monoclinic Mg2B [C2/m, No. 12], (010) slab, 9.4 Å thick by optB86b-vdW => computed energy gap 0.00 eV
tetragonal AlPt2ScCa [I-4m2, No. 119] by HSEsol => computed energy gap 0.00 eV
monoclinic Zn3SeTe2 [Cc, No. 9], (010) slab, 12.6 Å thick by DFT-r2SCAN => computed energy gap 2.04 eV
orthorhombic AgCaGe2 [Pnma, No. 62], (110) slab, 9.2 Å thick by DFT-HSE06 => computed energy gap 0.00 eV